Relaxed structures from a DFT study of interstitial O near the interface of orthorhombic Hf0.5Zr0.5O2(100) on amorphous Al2O3

They can include metastable forms and reference structures, such as a clean host or a free molecule. Learned potentials proposed many of the starting structures, and made any amorphous part.

A periodic cell (Al54Hf25O182Zr25, charge -2), relaxed in r2SCAN:
286
Lattice="11.3069 0 0 0.0483 11.343 0 0 0 24.4208" pbc="T T T"
O 6.197 1.603 0.045
O 1.403 3.398 0.141
O 8.643 6.108 0.147
O 3.639 8.181 0.107
O 7.576 8.675 0.117
O 4.497 10.787 0.088
O 4.715 4.48 0.198
O 10.107 10.075 0.39
O 9.057 2.183 0.547
O 11.152 6.444 0.501
O 1.828 10.983 0.524
Zr 6.435 11.107 0.917
Zr 4.152 6.384 1.046
Zr 1.916 1.643 1.126
Zr 8.874 4.235 1.131
Zr 11.111 8.306 1.235
Hf 5.548 3.04 1.438
Hf 1.089 5.056 1.406
Hf 7.563 7.194 1.503
Hf 3.264 9.731 1.451
Hf 9.891 0.605 1.558
O 3.794 1.822 1.777
O 8.172 10.943 1.957
O 10.66 4.054 2.069
O 1.556 8.602 2.067
O 5.937 6.139 2.213
O 9.449 7.907 2.412
O 0.425 1.125 2.496
O 7.311 3.405 2.53
O 2.803 5.629 2.515
O 5.098 10.207 2.456
O 6.069 1.214 2.68
O 3.869 7.987 2.714
O 1.636 3.386 2.77
O 8.376 5.656 2.786
O 10.568 10.262 2.877
O 0.381 6.409 3.084
O 7.092 8.528 3.078
O 2.648 10.931 3.117
O 9.399 1.753 3.227
O 4.874 3.92 3.202
Zr 4.352 0.638 3.719
Zr 8.791 9.647 3.712
Zr 11.152 2.883 3.785
Zr 2.116 7.432 3.791
Zr 6.589 5.117 3.865
Hf 7.559 1.832 4.072
Hf 3.075 4.073 4.112
Hf 9.892 6.35 4.071
Hf 5.324 8.655 4.076
Hf 0.803 10.89 4.108
O 3.166 2.009 4.613
O 7.714 11.115 4.616
O 10.005 4.322 4.655
O 5.434 6.607 4.678
O 0.938 8.854 4.65
O 0.135 1.272 5.128
O 2.407 5.815 5.12
O 9.211 8.077 5.078
O 4.672 10.387 5.104
O 6.927 3.513 5.175
O 5.796 1.29 5.368
O 1.311 3.543 5.408
O 8.092 5.804 5.363
O 3.546 8.125 5.363
O 10.349 10.362 5.449
O 6.637 8.854 5.74
O 8.825 2.007 5.832
O 4.339 4.274 5.832
O 11.125 6.553 5.808
O 2.073 11.081 5.829
Zr 1.935 1.78 6.43
Zr 8.731 4.065 6.427
Zr 4.214 6.357 6.407
Zr 10.975 8.627 6.43
Zr 6.491 10.892 6.396
Hf 0.957 5.132 6.736
Hf 7.758 7.405 6.687
Hf 3.233 9.698 6.743
Hf 9.95 0.597 6.757
Hf 5.477 2.854 6.763
O 6.072 6.229 7.224
O 3.772 1.699 7.29
O 10.57 3.98 7.292
O 1.508 8.584 7.301
O 8.282 10.827 7.332
O 0.429 1.093 7.733
O 2.723 5.65 7.718
O 7.238 3.404 7.77
O 9.502 7.917 7.756
O 5.019 10.198 7.77
O 8.436 5.659 7.989
O 3.875 7.94 7.958
O 6.131 1.142 8.062
O 1.588 3.385 8.072
O 10.592 10.185 8.064
O 7.115 8.531 8.305
O 9.367 1.774 8.492
O 4.874 3.964 8.492
O 0.368 6.282 8.457
O 2.654 10.788 8.496
Zr 6.614 5.141 9.021
Zr 2.107 7.393 9.024
Zr 4.385 0.567 9.105
Zr 11.069 2.867 9.082
Zr 8.721 9.695 9.143
Hf 5.361 8.589 9.349
Hf 0.78 10.815 9.309
Hf 3.083 3.998 9.396
Hf 9.883 6.374 9.359
Hf 7.584 1.845 9.492
O 5.355 6.534 9.79
O 3.148 1.964 9.926
O 0.904 8.806 9.95
O 10.027 4.369 9.986
O 7.724 11.209 10.052
O 0.176 1.205 10.29
O 2.414 5.735 10.26
O 6.987 3.595 10.392
O 9.324 8.095 10.417
O 4.755 10.285 10.456
O 8.045 5.892 10.553
O 3.505 8.071 10.616
O 5.691 1.345 10.735
O 6.909 8.89 10.707
O 10.268 10.445 10.67
O 1.281 3.499 10.761
O 2.063 10.947 11.143
O 8.898 2.069 11.191
O 4.345 4.232 11.227
O 11.1 6.602 11.218
Zr 1.824 1.574 11.556
Zr 4.125 6.302 11.613
Zr 8.605 4.203 11.734
Zr 11.011 8.77 11.694
Hf 0.836 5.093 11.944
Hf 7.871 7.44 11.923
Zr 6.551 10.7 11.877
Hf 3.294 9.589 12.073
Hf 9.948 0.615 12.246
Hf 5.352 2.718 12.216
O 5.95 6.814 12.305
O 3.42 1.952 12.732
O 10.457 4.178 12.666
O 2.438 5.918 12.765
O 1.466 8.497 12.799
O 8.504 10.765 12.862
O 0.345 1.659 12.973
O 7.069 3.482 12.99
O 6.964 8.937 13.143
O 4.907 10.226 13.068
O 11.141 10.364 13.1
O 8.294 5.822 13.196
O 9.526 8.115 13.22
O 6.277 0.996 13.264
O 3.865 7.787 13.332
O 9.366 2.102 13.944
O 1.392 3.872 13.906
Al 5.667 7.747 13.902
O 2.718 10.476 13.891
Al 10.942 3.025 13.964
Al 2.154 7.193 14.029
Al 2.895 2.862 14.169
O 4.425 3.726 14.157
Al 8.397 9.335 14.211
Al 1.12 9.888 14.247
Al 7.854 2.857 14.428
O 0.376 6.391 14.384
O 5.819 6.081 14.74
Al 10.213 7.328 14.805
Al 6.446 0.429 14.912
Al 7.668 5.994 14.928
Al 4.157 10.091 14.91
O 7.568 7.815 15.102
Al 4.472 5.111 15.194
O 1.643 8.406 15.309
O 5.21 8.682 15.335
Al 0.998 4.996 15.391
O 2.786 5.8 15.375
O 7.716 10.54 15.404
O 2.373 2.049 15.528
O 7.942 4.278 15.489
O 10.124 9.003 15.479
O 7.007 1.902 15.604
O 10.826 3.939 15.562
O 0.766 10.961 15.694
O 4.983 0.095 15.761
O 9.338 6.273 15.951
Al 1.74 0.849 16.512
O 3.242 10.007 16.509
Al 9.379 4.353 16.57
Al 6.435 8.238 16.631
Al 11.031 9.952 16.663
O 4.527 4.89 16.958
Al 2.272 8.664 16.953
Al 8.281 10.386 17.077
O 9.161 2.546 17.209
O 1.205 5.244 17.237
Al 7.437 2.13 17.266
O 6.794 6.502 17.307
Al 4.416 11.013 17.439
Al 2.982 5.668 17.452
O 8.067 8.71 17.509
O 9.893 11.023 17.471
O 0.584 1.447 17.743
O 5.527 9.423 17.748
O 7.436 0.432 17.845
O 3.13 7.389 17.765
O 2.879 0.664 17.873
Al 6.051 4.941 17.88
Al 8.632 6.941 17.85
O 0.77 9.159 17.856
Al 10.204 1.394 18.037
O 6.483 3.251 18.102
O 8.928 5.107 18.136
O 10.408 7.111 18.416
Al 0.317 5.828 18.672
O 5.118 0.209 19
Al 1.724 1.087 19.18
O 3.157 5.335 19.279
Al 0.133 8.325 19.366
Al 5.081 9.242 19.431
Al 6.957 0.083 19.512
O 1.31 6.986 19.548
O 5.921 5.039 19.649
O 10.175 2.034 19.731
Al 3.138 7.259 19.733
O 1.693 2.825 19.772
O 10.9 4.681 19.803
O 8.001 6.906 19.75
O 5.023 7.524 19.837
O 3.286 9.237 19.754
Al 9.085 5.106 19.986
O 0.61 11.198 20.009
O 8.71 0.107 20.245
O 4.474 2.836 20.235
Al 3.074 3.876 20.224
O 9.92 8.931 20.176
Al 6.3 3.402 20.302
O 6.452 9.959 20.329
Al 4.536 1.082 20.42
O 6.782 1.624 20.379
Al 0.076 3.122 20.399
O 8.166 3.666 20.357
Al 6.341 6.539 20.352
O 2.849 0.557 20.522
Al 8.591 1.925 20.67
Al 2.14 10.245 20.729
Al 10.298 10.633 20.675
O 0.925 8.933 20.997
Al 8.957 7.729 21.143
O 9.353 6.007 21.561
O 3.117 7.159 21.808
O 2.53 4.282 21.925
O 5.078 0.296 21.959
O 0.201 2.708 22.114
O 6.467 6.293 22.08
O 7.795 8.738 22.055
Al 6.39 10.265 22.078
O 6.174 3.569 22.185
O 8.709 2.059 22.443
O 0.506 6.362 22.435
Al 0.32 8.124 22.421
O 2.854 10.088 22.404
O 10.369 10.57 22.43
Al 2.167 5.9 22.625
O 5.358 8.899 22.597
Al 3.658 8.547 22.796
Al 1.792 2.96 22.89
O 9.911 7.991 22.91
Al 3.696 0.147 23.073
Al 6.647 7.789 23.135
Al 7.178 2.518 23.265
Al 10.091 6 23.289
O 2.75 1.589 23.367
Al 10.176 2.454 23.445
Al 6.059 4.997 23.364
Al 8.89 9.591 23.418
O 7.463 10.866 23.399
O 10.065 4.22 23.761
Al 0.287 10.676 23.834
O 0.855 8.934 23.853
O 11.172 1.091 24.242
O 5.938 6.687 24.332
O 7.134 3.946 24.392
O 2.438 5.828 24.362

A periodic cell (Al54Hf25O182Zr25, charge +1, net moment 1 μB), relaxed in r2SCAN:
286
Lattice="11.3069 0 0 0.0483 11.343 0 0 0 24.4208" pbc="T T T"
O 2.342 5.879 0.001
O 6.2 1.643 0.065
O 3.64 8.176 0.118
O 7.597 8.656 0.099
O 4.48 10.803 0.099
O 1.394 3.402 0.168
O 4.685 4.519 0.196
O 8.774 6.145 0.218
O 10.081 10.106 0.374
O 9.012 2.176 0.529
O 11.041 6.456 0.462
O 1.798 10.969 0.524
Zr 6.426 11.142 0.931
Zr 1.911 1.631 1.128
Zr 4.155 6.399 1.072
Zr 8.871 4.2 1.172
Zr 11.082 8.451 1.294
Hf 9.88 0.625 1.548
Hf 5.523 3.061 1.451
Hf 1.092 5.033 1.466
Hf 7.54 7.236 1.541
Hf 3.269 9.74 1.462
O 3.787 1.847 1.784
O 8.174 10.947 1.966
O 10.656 4.051 2.079
O 1.558 8.602 2.064
O 5.914 6.183 2.24
O 9.447 7.912 2.429
O 0.413 1.134 2.502
O 7.301 3.412 2.537
O 2.815 5.633 2.536
O 5.103 10.218 2.468
O 6.062 1.232 2.68
O 3.863 8.007 2.735
O 1.629 3.405 2.785
O 8.357 5.672 2.79
O 10.61 10.219 2.828
O 0.372 6.405 3.068
O 7.101 8.54 3.106
O 2.65 10.952 3.109
O 9.394 1.761 3.221
O 4.876 3.942 3.211
Zr 4.356 0.649 3.726
Zr 8.808 9.672 3.726
Zr 11.147 2.888 3.806
Zr 2.115 7.432 3.801
Zr 6.582 5.137 3.882
Hf 7.554 1.846 4.075
Hf 3.079 4.086 4.13
Hf 9.879 6.369 4.08
Hf 5.322 8.668 4.101
Hf 0.819 10.903 4.108
O 3.167 2.023 4.62
O 0.942 8.864 4.641
O 7.705 11.121 4.617
O 9.998 4.34 4.655
O 5.437 6.627 4.698
O 0.144 1.279 5.136
O 2.404 5.828 5.128
O 9.208 8.101 5.092
O 4.678 10.401 5.124
O 6.936 3.534 5.18
O 5.797 1.31 5.36
O 1.306 3.554 5.41
O 8.093 5.839 5.38
O 3.552 8.137 5.383
O 10.35 10.38 5.41
O 8.835 2.024 5.824
O 4.351 4.299 5.832
O 11.126 6.573 5.8
O 6.621 8.861 5.802
O 2.078 11.081 5.833
Zr 1.941 1.793 6.426
Zr 8.741 4.09 6.425
Zr 4.221 6.376 6.423
Zr 10.997 8.64 6.41
Zr 6.496 10.913 6.403
Hf 9.969 0.62 6.734
Hf 0.955 5.151 6.734
Hf 7.761 7.431 6.723
Hf 5.489 2.879 6.751
Hf 3.249 9.702 6.759
O 6.08 6.263 7.244
O 3.78 1.717 7.293
O 10.576 3.985 7.297
O 1.526 8.585 7.293
O 8.311 10.82 7.305
O 0.445 1.113 7.745
O 2.725 5.662 7.706
O 7.255 3.417 7.769
O 9.519 7.959 7.774
O 5.042 10.205 7.806
O 6.139 1.158 8.029
O 8.452 5.679 7.991
O 3.892 7.962 8.009
O 10.645 10.207 8.03
O 1.6 3.392 8.055
O 9.386 1.771 8.481
O 4.887 3.985 8.477
O 0.364 6.297 8.452
O 7.155 8.514 8.46
O 2.67 10.808 8.51
Zr 6.62 5.173 9.019
Zr 2.113 7.389 9.024
Zr 4.38 0.587 9.063
Zr 11.095 2.873 9.066
Zr 8.832 9.728 9.1
Hf 0.806 10.824 9.315
Hf 7.587 1.869 9.424
Hf 3.091 4.008 9.367
Hf 9.877 6.409 9.368
Hf 5.377 8.595 9.419
O 5.355 6.547 9.816
O 3.161 1.963 9.932
O 0.927 8.817 9.94
O 10.056 4.389 9.997
O 7.691 11.188 9.97
O 2.436 5.735 10.225
O 0.168 1.197 10.318
O 6.985 3.605 10.364
O 9.297 8.131 10.448
O 8.043 5.919 10.545
O 4.712 10.339 10.516
O 10.284 10.444 10.629
O 5.718 1.361 10.709
O 1.282 3.489 10.726
O 3.509 8.069 10.685
O 6.768 8.91 11.014
O 8.864 2.054 11.149
O 4.344 4.226 11.196
O 11.109 6.626 11.205
O 2.081 10.916 11.24
Zr 1.857 1.571 11.55
Zr 4.119 6.266 11.62
Zr 8.6 4.199 11.665
Zr 11.052 8.768 11.68
Zr 6.476 10.884 11.719
Hf 0.768 5.05 11.912
Hf 7.886 7.449 11.983
Hf 3.365 9.53 12.144
Hf 9.957 0.651 12.16
Hf 5.334 2.762 12.228
O 5.914 6.838 12.336
O 10.421 4.113 12.661
O 2.378 5.882 12.697
O 8.4 10.713 12.694
O 3.403 1.98 12.774
O 0.357 1.635 12.95
O 1.481 8.541 12.905
O 7.096 3.423 12.978
O 8.336 5.755 13.098
O 11.069 10.427 13.077
O 6.062 0.964 13.219
O 9.698 8.174 13.221
O 5.15 9.826 13.184
O 3.817 7.68 13.442
O 7.356 8.27 13.838
O 9.386 1.989 13.924
O 1.351 3.867 13.859
Al 5.615 7.772 13.91
Al 10.941 2.98 13.953
Al 2.152 7.062 14.015
O 2.824 10.414 13.964
O 4.466 3.807 14.079
Al 8.567 9.578 14.104
Al 2.905 2.963 14.17
Al 1.105 10.131 14.153
Al 7.899 2.79 14.396
O 0.356 6.343 14.429
Al 7.76 5.844 14.766
O 5.975 6.097 14.798
Al 10.324 7.527 14.824
Al 6.312 0.439 14.872
Al 4.195 9.948 15.039
Al 4.549 5.139 15.201
O 7.624 10.623 15.243
O 2.818 5.713 15.328
O 0.523 8.686 15.323
O 8.118 4.221 15.422
Al 0.999 4.939 15.398
O 6.926 1.918 15.532
O 5.261 8.535 15.494
O 9.711 9.335 15.548
O 2.393 2.291 15.623
O 10.829 3.868 15.593
O 1.806 8.035 15.594
O 0.78 11.16 15.638
O 9.024 6.695 15.748
O 4.924 0.041 15.801
Al 1.677 1.059 16.527
O 3.217 9.93 16.561
Al 11.093 10.017 16.587
Al 9.392 4.033 16.652
Al 8.364 10.283 16.839
O 4.514 4.845 16.953
Al 6.144 8.185 16.997
Al 7.345 1.985 17.225
O 9.093 2.371 17.24
O 1.208 5.231 17.223
Al 2.347 8.66 17.271
O 6.684 6.483 17.405
O 7.857 8.668 17.371
Al 2.978 5.598 17.488
Al 4.335 11.04 17.49
O 9.912 10.963 17.509
O 7.402 0.279 17.733
Al 8.586 6.939 17.675
O 0.519 1.526 17.788
O 3.237 7.303 17.843
O 2.794 0.671 17.852
Al 6.008 4.874 17.905
O 0.774 9.236 17.888
O 5.32 9.43 17.915
O 6.5 3.216 18.021
O 8.989 5.113 17.99
Al 10.158 1.278 18.147
O 10.374 7.173 18.253
Al 0.249 5.855 18.589
O 5.104 0.337 18.952
Al 1.678 1.099 19.201
O 3.118 5.304 19.329
Al 0.067 8.347 19.325
Al 6.931 0.073 19.432
O 1.254 7.005 19.476
Al 4.983 9.221 19.592
O 5.879 4.991 19.663
O 7.999 6.843 19.715
O 10.157 2.069 19.77
O 1.675 2.827 19.819
O 10.859 4.72 19.753
Al 3.1 7.178 19.792
O 3.185 9.195 19.751
Al 9.043 5.13 19.93
O 4.993 7.502 19.934
O 0.562 11.211 20.017
O 9.857 8.92 20.136
O 8.706 0.126 20.156
O 4.458 2.838 20.298
O 8.134 3.687 20.315
Al 3.053 3.859 20.285
Al 6.335 6.494 20.348
O 6.375 10.019 20.343
Al 4.517 1.086 20.426
O 6.778 1.617 20.354
Al 0.05 3.172 20.4
Al 6.279 3.385 20.368
O 2.83 0.525 20.499
Al 8.566 1.938 20.653
Al 2.069 10.243 20.736
Al 10.251 10.618 20.657
O 0.855 8.929 20.987
Al 8.92 7.723 21.13
O 9.323 5.989 21.54
O 3.059 7.153 21.83
O 5.038 0.315 21.976
O 2.52 4.289 21.98
O 7.748 8.753 22.021
O 0.179 2.752 22.119
O 6.45 6.294 22.087
Al 6.352 10.304 22.093
O 6.183 3.568 22.22
O 8.693 2.066 22.426
O 0.473 6.353 22.45
Al 0.273 8.124 22.416
O 2.806 10.083 22.408
O 10.324 10.572 22.415
O 5.317 8.914 22.593
Al 2.132 5.894 22.67
Al 3.619 8.549 22.809
Al 1.76 2.962 22.912
O 9.863 7.991 22.852
Al 3.659 0.145 23.08
Al 6.62 7.809 23.122
Al 10.079 5.966 23.218
Al 7.208 2.549 23.308
O 2.706 1.58 23.379
Al 10.159 2.458 23.418
Al 6.039 5.009 23.365
Al 8.862 9.591 23.39
O 7.434 10.869 23.415
O 10.023 4.213 23.764
Al 0.264 10.693 23.805
O 0.796 8.92 23.863
O 11.152 1.105 24.231
O 7.141 4.019 24.41
O 5.988 6.693 24.357

A periodic cell (Al54Hf25O182Zr25, charge -2), relaxed in r2SCAN:
286
Lattice="11.3069 0 0 0.0483 11.343 0 0 0 24.4208" pbc="T T T"
O 7.111 3.953 0.003
O 6.202 1.591 0.069
O 1.372 3.411 0.132
O 3.625 8.189 0.105
O 7.487 8.716 0.15
O 4.479 10.801 0.098
O 4.691 4.477 0.211
O 8.61 6.117 0.157
O 10.088 10.079 0.418
O 9.009 2.175 0.508
O 11.125 6.431 0.525
O 1.801 10.99 0.546
Zr 6.435 11.08 0.916
Zr 4.138 6.391 1.045
Zr 1.911 1.658 1.117
Zr 8.865 4.243 1.135
Zr 11.103 8.303 1.23
Hf 5.544 3.035 1.443
Hf 1.08 5.059 1.408
Hf 7.545 7.207 1.506
Hf 3.254 9.737 1.451
Hf 9.884 0.616 1.55
O 3.787 1.825 1.785
O 8.17 10.957 1.969
O 10.655 4.032 2.06
O 1.553 8.593 2.065
O 5.933 6.15 2.219
O 9.445 7.914 2.42
O 0.425 1.134 2.492
O 7.314 3.404 2.536
O 2.804 5.631 2.518
O 5.1 10.202 2.458
O 6.066 1.215 2.69
O 3.873 7.992 2.719
O 1.64 3.391 2.766
O 8.378 5.662 2.791
O 10.574 10.275 2.882
O 0.384 6.4 3.095
O 7.103 8.532 3.104
O 2.658 10.925 3.127
O 9.403 1.764 3.218
O 4.884 3.927 3.206
Zr 4.359 0.638 3.718
Zr 8.806 9.653 3.714
Zr 11.16 2.885 3.778
Zr 2.123 7.431 3.788
Zr 6.597 5.123 3.863
Hf 7.565 1.836 4.065
Hf 3.082 4.082 4.106
Hf 9.893 6.365 4.072
Hf 5.333 8.659 4.08
Hf 0.816 10.893 4.104
O 3.181 2.018 4.611
O 0.952 8.856 4.647
O 7.729 11.117 4.619
O 10.02 4.333 4.652
O 5.449 6.615 4.677
O 0.156 1.277 5.128
O 2.425 5.822 5.119
O 9.23 8.092 5.091
O 4.699 10.392 5.113
O 6.953 3.522 5.171
O 5.813 1.3 5.364
O 1.326 3.55 5.403
O 8.112 5.822 5.368
O 3.564 8.13 5.367
O 10.383 10.367 5.453
O 8.852 2.01 5.827
O 4.363 4.288 5.823
O 11.14 6.561 5.811
O 6.643 8.85 5.782
O 2.1 11.082 5.829
Zr 1.955 1.786 6.415
Zr 8.771 4.076 6.416
Zr 4.248 6.368 6.407
Zr 11.017 8.632 6.428
Zr 6.529 10.902 6.396
Hf 9.987 0.606 6.748
Hf 5.508 2.875 6.741
Hf 0.985 5.146 6.729
Hf 7.791 7.417 6.7
Hf 3.278 9.702 6.739
O 6.112 6.235 7.215
O 3.797 1.714 7.282
O 10.607 3.979 7.295
O 1.554 8.587 7.293
O 8.329 10.812 7.315
O 0.47 1.103 7.737
O 7.275 3.41 7.746
O 2.755 5.662 7.699
O 9.543 7.935 7.77
O 5.067 10.205 7.782
O 6.16 1.159 8.031
O 8.486 5.663 7.982
O 3.935 7.957 7.972
O 1.632 3.392 8.063
O 10.649 10.195 8.066
O 7.177 8.502 8.399
O 9.417 1.783 8.48
O 4.912 3.972 8.482
O 0.406 6.281 8.454
O 2.697 10.806 8.485
Zr 6.665 5.158 9.01
Zr 2.155 7.393 9.019
Zr 4.4 0.595 9.055
Zr 11.132 2.867 9.074
Zr 8.826 9.686 9.14
Hf 0.844 10.797 9.324
Hf 7.626 1.863 9.42
Hf 3.121 4.005 9.386
Hf 9.924 6.371 9.373
Hf 5.419 8.588 9.386
O 5.403 6.543 9.774
O 3.186 1.969 9.935
O 0.951 8.798 9.935
O 7.734 11.201 9.947
O 10.063 4.348 9.996
O 2.497 5.746 10.229
O 0.195 1.184 10.3
O 7.07 3.602 10.331
O 9.377 8.086 10.434
O 8.095 5.898 10.546
O 4.784 10.339 10.45
O 3.56 8.083 10.609
O 5.75 1.377 10.711
O 10.301 10.426 10.672
O 1.31 3.506 10.762
O 6.943 8.918 10.896
O 8.901 2.004 11.181
O 4.405 4.219 11.209
O 11.161 6.577 11.207
O 2.147 10.925 11.161
Zr 1.856 1.552 11.553
Zr 4.165 6.28 11.591
Zr 8.634 4.153 11.684
Zr 11.077 8.747 11.717
Zr 6.525 10.869 11.697
Hf 0.816 5.058 12.005
Hf 7.944 7.415 11.979
Hf 3.46 9.543 12.103
Hf 10.005 0.6 12.211
Hf 5.296 2.713 12.262
O 5.985 6.855 12.261
O 10.461 4.095 12.696
O 2.472 5.828 12.747
O 8.42 10.704 12.724
O 3.381 2.008 12.755
O 1.544 8.526 12.821
O 0.356 1.654 12.942
O 5.333 9.653 12.928
O 7.09 3.337 12.967
O 8.333 5.697 13.095
O 11.205 10.383 13.091
O 5.932 0.882 13.221
O 9.734 8.146 13.242
O 3.883 7.665 13.262
Al 5.614 7.854 13.824
O 2.96 10.527 13.843
O 7.385 8.178 13.864
O 9.395 1.976 13.976
Al 10.953 2.966 14.015
O 1.374 3.827 14.013
Al 2.238 7.129 14.015
Al 8.493 9.555 14.118
O 4.414 3.708 14.219
Al 1.289 9.933 14.167
Al 2.872 2.81 14.268
O 0.419 6.385 14.327
Al 7.869 2.733 14.415
O 5.922 6.088 14.735
Al 7.716 5.848 14.752
Al 6.123 0.36 14.887
Al 10.355 7.54 14.962
Al 4.505 5.146 15.2
O 2.402 8.523 15.16
O 7.448 10.56 15.219
Al 3.837 9.764 15.29
O 8.038 4.196 15.416
Al 0.954 5.02 15.4
O 2.794 5.796 15.371
O 2.296 1.808 15.468
O 6.854 1.833 15.506
O 5.176 8.527 15.458
O 9.559 9.381 15.514
O 10.768 3.945 15.604
O 0.736 10.813 15.647
O 8.991 6.652 15.77
O 4.825 11.251 15.852
O 0.235 8.178 16.119
Al 1.771 0.628 16.577
Al 9.321 4.05 16.649
Al 10.943 9.816 16.652
O 2.911 10.135 16.814
Al 8.273 10.266 16.783
Al 1.904 8.609 16.935
O 4.459 4.906 16.964
Al 6.073 8.183 16.97
Al 7.31 1.958 17.193
O 9.068 2.345 17.192
O 1.149 5.269 17.226
Al 2.919 5.714 17.44
O 6.629 6.479 17.381
O 7.78 8.658 17.373
O 9.798 10.924 17.489
Al 4.28 11.055 17.586
O 7.319 0.264 17.734
Al 8.525 6.931 17.683
O 0.537 1.27 17.755
O 2.961 7.441 17.774
O 6.464 3.214 17.946
Al 5.965 4.869 17.889
O 5.212 9.403 17.884
O 2.923 0.904 17.964
O 8.903 5.102 18.003
Al 10.152 1.222 18.08
O 0.701 9.396 18.123
O 10.267 7.152 18.402
Al 0.21 5.885 18.622
O 5.088 0.198 19.082
Al 1.672 1.133 19.219
O 3.093 5.375 19.277
Al 11.33 8.369 19.397
Al 6.95 0.049 19.461
O 1.182 7.008 19.567
Al 4.972 9.264 19.597
O 10.132 2.092 19.682
O 5.85 4.97 19.652
O 7.923 6.845 19.735
Al 3.021 7.292 19.729
O 1.633 2.879 19.761
O 10.813 4.723 19.758
O 4.951 7.507 19.838
Al 9.013 5.164 19.94
O 3.213 9.232 19.924
O 8.706 0.142 20.184
Al 3.031 3.907 20.214
O 9.811 8.941 20.22
O 0.542 11.308 20.168
O 6.777 1.632 20.314
O 4.433 2.854 20.285
O 8.112 3.71 20.327
Al 6.253 6.492 20.335
O 6.452 9.946 20.345
Al 4.479 1.1 20.449
Al 0.015 3.175 20.376
Al 6.262 3.389 20.397
O 2.797 0.581 20.57
Al 8.565 1.961 20.62
Al 10.246 10.636 20.718
Al 2.032 10.287 20.789
O 0.812 8.973 21.041
Al 8.864 7.715 21.122
O 9.302 6.025 21.561
O 3.036 7.176 21.824
O 2.501 4.299 21.927
O 5.048 0.306 21.972
O 0.168 2.748 22.096
O 6.375 6.275 22.075
O 7.746 8.706 22.089
Al 6.357 10.283 22.086
O 6.179 3.531 22.235
O 8.703 2.072 22.401
Al 0.256 8.116 22.445
O 0.453 6.354 22.457
O 2.775 10.124 22.46
O 10.278 10.56 22.473
Al 2.119 5.905 22.636
O 5.295 8.913 22.57
Al 3.585 8.57 22.79
Al 1.76 2.971 22.877
O 9.867 7.981 22.988
Al 3.665 0.163 23.087
Al 6.571 7.789 23.128
Al 7.222 2.502 23.324
Al 10.042 6.01 23.288
O 2.728 1.612 23.383
Al 10.158 2.463 23.417
Al 6.03 4.982 23.381
Al 8.86 9.582 23.433
O 7.444 10.874 23.39
O 10.017 4.226 23.757
Al 0.257 10.676 23.84
O 0.828 8.933 23.862
O 11.153 1.101 24.228
O 5.92 6.68 24.339
O 2.416 5.84 24.372
